Simulation summary

C11b Cr2Al (space group I4/mmm), +1.5% uniaxial strain along [001] / HSE06 hybrid DFT / V/N: 12.3 Å^3/atom
In$_8$Zn (space group I4/mmm) / DFT (PBEsol) (remark: doubtful) / density of states within about 0.2 eV of the Fermi energy: 0.406 states/eV per atom
TaMoPt4 (space group Pmmm), on the lattice of VMoPt4 / r2SCAN meta-GGA / density of states within about 0.2 eV of the Fermi energy: 0.520 states/eV per atom
Rh$_4$Zr$_4$SbAs$_3$ (space group P$\bar{4}$3m), -0.75% axial strain in the [001] direction / DFT (PBEsol) / orientationally averaged effective hole mass (harmonic average): 0.394 m_0 / strain energy E$_s$: 0.513 meV/atom / uniaxial stress σ (positive in tension): -1.121 GPa